Calculated properties

According to r2SCAN, a (21-31)-oriented hexagonal AgNi2Mg3La3 surface (space group P-62m) (NM calculation) has a surface energy γ of 0.9 J m-2.
At the r2SCAN level, the (110) face of cubic V (vanadium) (space group Im-3m) shows a surface energy γ of 2.6 J m-2. Measurements on V (bcc, Im-3m) find a mean surface energy of 2.5 J/m².
According to r²SCAN+rVV10, a (001)-oriented tetragonal BiHf2 surface (space group I4/mmm) has a surface energy γ of 0.9 J m-2.
At the r2SCAN level, the (11-20) surface of CaMgNi (space group P-62m) (another cut, no spin) shows a surface energy γ of 0.9 J m-2.
At the r²SCAN+rVV10 level, the (0001) surface of SrCuBi (space group P63/mmc) shows a surface energy γ of 1.0 J m-2.
According to r2SCAN, a (001)-oriented orthorhombic Fe2U3Si7 surface (space group Cmmm) has a surface energy γ of 1.7 J m-2.
According to r²SCAN+rVV10, the (001) surface of LiAgO2 (space group P21/c) (remark: may be polar) has a surface energy γ of 1.5 J m-2.
According to r²SCAN+rVV10, a (001)-oriented tetragonal PaTh2SbO5 surface (space group P4/nmm) has a surface energy γ of 0.7 J m-2.
According to r2SCAN, a (100)-oriented cubic Ni4ZrCa surface (space group F-43m) (alternative termination, non-spin-polarized) has a surface energy γ of 1.7 J m-2.
At the r2SCAN level, a (010)-oriented orthorhombic VSmB4 surface (space group Pbam) shows a surface energy γ of 2.5 J m-2.
At the r2SCAN level, a (10-10)-oriented hexagonal CuZr5Sb3 surface (space group P6_3/mcm) shows a surface energy γ of 1.2 J m-2.
According to r²SCAN+rVV10, the (112) surface of K2PdH4 (space group I4/mmm) has a surface energy γ of 0.3 J m-2.
According to r²SCAN+rVV10, the (0001) surface of HgSb2O6 (space group P-31m) has a surface energy γ of 0.7 J m-2.
According to r2SCAN, the (20-21) surface of ScRh3B2 (space group P6/mmm) has a surface energy γ of 2.0 J m-2.
At the r²SCAN+rVV10 level, a (011)-oriented orthorhombic AcCuO2 surface (space group Pnma) shows a surface energy γ of 0.8 J m-2.
At the r2SCAN level, the (10-12) face of hexagonal TiAs (titanium arsenide) (space group P6_3/mmc) shows a surface energy γ of 1.4 J m-2.